Calculated properties

Within TM, tin-site indium (InSn) (site 1 of 2) in ordered Cd0.75Hg0.25SnTe2 in C2/m, no. 12 (1 in 8) is found to have a D(E) averaged from about 0.4 eV below to about 0.4 eV above E_F of 0.298 states/eV per atom. Within r2SCAN+SOC, the (11-20) surface of BaCu2Rh in R-3m, no. 166 (4.3 Å film) is found to have a WF of 3.5 eV. Within DFT-HSE06, carbon-site germanium (GeC) (next to 6 Ti) in C5Ta2Ti3 in R-3m, no. 166 (1 in 20) is found to have a substitution energy of 3.7 eV. Indium-site ruthenium (RuIn) (site 1 of 2) in bixbyite diindium trioxide (1 in 16) was studied in r2SCAN+rVV10 (remark: doubtful: the run may have ended in a false, metastable or unconverged electronic or spin state), where its net spin magnetic moment per cell equals 1.074 μB and its largest local magnetic moment (spin contribution) equals 0.806 μB. Within HSEsol, Al2CS in P-4m2, no. 115 is found to have a calculated largest energy gap near the Fermi level of 1.124 eV and a calculated E_gap (HOMO-LUMO) of 1.124 eV. The (110) surface of TiCrIrZn in F-43m (8.5 Å film) was studied in DFT-r2SCAN (remark: doubtful), where its total magnetic moment per atom equals 0.8 μB/atom. A slab model of the (100) surface of CeCu2Si2 (about 8 Å thick) was studied in DFT-HSE06, where its D(E) averaged from about 0.2 eV below to about 0.2 eV above E_F equals 0.531 states/eV per atom. Within HSE06+D3, a 2D sheet of ordered Hf0.25Zr0.75S2 in R-3m, no. 166 (1 layer) is found to have an electron affinity χ of 5.1 eV.